Simulation summary

## ferroelectric o-phase (Pca21) Hf₀.₅Zr₀.₅O₂ (001) layer between two grounded Pt (110) contacts, 8 cation planes thick, ordered alloy, fcc Pt strained to fit the film, abrupt single-domain model, polarization counted from cubic fluorite, polarized from bottom to top, with one O moved from the film's outermost layer into the electrode at the bottom interface, one per 79 Å², neutral cell
LDA on r²SCAN+rVV10 geometries results
remark: not checked against measurements; the electrode is strained by up to 5.7%; an electrode reconstructed; the defect is spread over several sites; an unfinished lab check has two electrodes in the wrong order
energy to transfer that O atom into the electrode: 2.47 eV